Computed values

| Crystal | Symmetry | System | Method | r$_{min}$(Sr–N), charge state q = -1 [Å] | Sr displacement from the ideal lattice site, charge state -1 [Å] |
|---|---|---|---|---|---|
| ordered Ga$_{0.125}$Al$_{0.875}$N | Cm | point defect Sr$_\text{Al}$, an ordered alloy, on the 2a site with 4 N neighbours at a mean 1.90 Å | HSE06 hybrid DFT | 2.29 | 0.01 |